{"formula": "Al2 Ta1 Ti1", "sg": "No. 47", "xc": "WC", "average DOS within approximately ±0.2 eV of the Fermi level [states/eV per atom]": 0.630, "average band velocity magnitude at EF [10⁵ m/s]": 4.219}
{"formula": "In2 Li3", "sg": "No. 166", "xc": "DFT (LDA)", "average DOS within approximately ±0.2 eV of the Fermi level [states/eV per atom]": 0.211}